Simulation summary

optB88-vdW gives HgAg2GeS4 (I-4) (remark: doubtful: the gap is so narrow that the bands may be inverted) a conduction-band effective mass of 0.05 m₀.

optB88-vdW predicts that Co2Al3 (P-3m1) (remark: without LO-TO splitting) has a highest Γ-point phonon frequency of 375 cm-1.

PET-OMat-S (machine-learned potential) gives zinc blende beryllium sulfide a Tr(κ_L)/3 at 300 K of 166.3 W m⁻¹ K⁻¹ and a directionally averaged lattice thermal conductivity at 300 K without isotope scattering of 179.8 W m⁻¹ K⁻¹.

PBEsol0+SOC gives Zn3CdGeO6 (R3m) (in the CdZn3SnO6 lattice) a calculated electronic band gap of 1.99 eV.

r²SCAN+rVV10 predicts that YIn2Sc3N6 (P-3m1) has a hole effective mass m_h* harmonically averaged over directions of 0.433 m₀.

PBEsol gives BiRbSTe (R3m) (remark: without LO-TO splitting) a highest Γ-point phonon frequency of 205 cm-1.

MS2 predicts that In2Ga2AlP5 (R3m) has a hole effective mass m_h* harmonically averaged over directions of 0.267 m₀.

r²SCAN gives NbNiRhAl3 (I4/mmm) a mass density of 6.668 g/cm3, a mean NN distance of 2.579 angstrom, a lattice constant a of 4.127 angstrom, a cell parameter along the c axis of 19.61 angstrom, an average distance d_avg from Ni to the 8 nearest atoms of 2.530 angstrom and an average distance d_avg from Rh to the 8 nearest atoms of 2.530 angstrom.